DFT results

At the HSE06@PBE level, beta-diantimony tetroxide (space group No. 15) (+1.6% strain along [001], no Poisson relaxation) shows a calculated band-gap energy of 3.25 eV. In the lab, unstrained SbO2 (phase not stated) shows an optical gap of 2.95 eV (UV spectroscopy).
According to rVV10, GeGa2Sb2S7 (space group No. 156) has an average volume per atom of 22.1 A^3/atom.
According to SevenNet-l3i5 (machine-learned potential), cesium lithium molybdate (space group No. 216) has a Voigt–Reuss–Hill shear modulus of 10.96 GPa, a Hill-averaged Young's modulus of 29.49 GPa, an elastic tensor component C11 of 39.41 GPa, an elastic tensor component C12 of 28.12 GPa, an elastic tensor component C44 of 17.04 GPa and a Voigt-Reuss-Hill Poisson ratio ν_VRH of 0.346.
According to LDA, Ge2Ga2Te5 (space group No. 164) (remark: doubtful: it includes the strain energy of another functional's geometry) has a formation energy of -0.08 eV atom⁻¹.
At the LDA level, Zr2As3PS12 (space group Pm) (+1.5% shear strain between [001] and [010]) shows a m_e* of 0.75 m0.
According to PBE+D3, BiSb7Te12 (space group R3m) (-1% biaxial strain in the (0001) plane) has an average volume per atom of 32.8 A^3/atom.
At the PBEsol level, Mo3NbTi2 (space group No. 65) shows a calculated band-gap energy of 0.00 eV.
At the PET-OMAD-S (machine-learned potential) level, GeSn2N4 (space group No. 6) (under 4 GPa) shows an average volume per atom of 14.2 A^3/atom.
At the GW (G0W0 from PBE) level, ordered AsSbSe0.5Te2.5 (space group No. 6) (+1% (001) biaxial strain, out-of-plane dimension fixed) (remark: doubtful: the k-points may have missed a band edge, or a crossing of bands) shows a calculated minimum vertical band gap of 0.322 eV.
According to WC, MoBaSe4 (space group No. 88) has a formation energy of -0.82 eV atom⁻¹.
At the GW (G0W0 from PBEsol) level, barium aluminum tantalate (space group No. 225) shows a calculated band-gap energy of 5.26 eV.
At the r2SCAN level, VTiZrN (space group No. 187) shows a density of states within about 0.2 eV of the Fermi energy of 1.027 states/eV per atom.